Simulation summary

## zircon-type CaCrO₄, (110) slab, 7.8 Å film
WC results
remark: doubtful
calculated smallest direct gap: 2.242 eV

## Si₇C₄Ge₃ (R3m, #160), P substituting for C (site 4 of 4), 8.33% P
PBE results
density of states within about 0.4 eV of the Fermi level: 0.224 states/eV per atom